Calculated properties

formula & symmetry & case & method & remark & result \\
\hline
KHBr$_2$ & C2/c & lattice fixed to that of KHI$_2$ & DD-RSH-CAM & - & calculated band gap 7.8 eV \\
CrIr$_3$ & P2/m & - & r2SCAN+rVV10 & not the ground state & density of states within about 0.4 eV of the Fermi level 0.830 states/eV per atom; largest spin moment on one atom 2.440 μB \\